According to HSE12s, Ga2Ag2Y (I4/mmm) has a volume per atom of 19.9 Å3/atom.
According to PET-OMat-S (machine-learned potential), Al4AsN3 (P3m1) has a volume per atom of 13.5 Å3/atom.
According to r²SCAN+D3(BJ), SnTiNb2S8 (P-1) has a volume per atom of 20.7 Å3/atom.
At the OFR2 level, Zn2Si (Fm-3m) (+1% biaxial strain in the (001) plane) shows a volume per atom of 16.5 Å3/atom.
According to r2SCAN meta-GGA, ZrScSi2Sb2 (P4mm) has a calculated VBM–CBM gap of 0.00 eV.
At the MS2 level, half-Heusler RhHfAs shows a formation energy of -0.95 eV atom⁻¹.
At the r2SCAN meta-GGA level, Sc2C (Fd-3m) shows a formation energy of -0.63 eV atom⁻¹.
At the PET-OMat-S (machine-learned potential) level, IrCr7 (I4/mmm) shows a formation energy of 0.02 eV atom⁻¹.
According to MACE-MPA-0 (machine-learned potential), HgMn4STe4 (R3m) (remark: not the ground state) has a formation energy of -0.19 eV atom⁻¹.
According to GGA-PBEsol, MgCd4Te5 (I-4m2) (remark: doubtful) has a direction-averaged optical dielectric constant of 8.077 and a long-wavelength refractive index n_∞ averaged over polarisation directions of 2.842.
According to HSE06 hybrid DFT, Ag2La2O5 (C2/m) (-3% biaxial strain in the (100) plane) has a DOS within ~0.2 eV of E_F of 0.202 states/eV per atom and an avg. in-plane stress (+ = tension) of -7.066 GPa.
At the r2SCAN meta-GGA level, Sc3In3GaN7 (R3m) shows a volume per atom of 11.6 Å3/atom.
At the r2SCAN meta-GGA level, Zn2Ag2MgSr (P-3m1) shows an electrical resistivity at 300 K of 10.4 μΩ cm.
At the GGA-PBEsol level, PbSn4GeS2Te4 (Cm) shows an average distance from Ge to its 6 nearest neighbors of 2.901 Å and an average distance from Pb to its 6 nearest neighbors of 3.104 Å.
According to rMS-RPBEl, RuW3 (Pm-3n) has a volume per atom of 15.4 Å3/atom.
At the PET-OMat-S+D3(BJ) (machine-learned potential) level, AgLi3Ba4Sb4 (Imm2) shows a lowest optical phonon frequency at Γ (imaginary shown as negative) of 51.35 cm-1.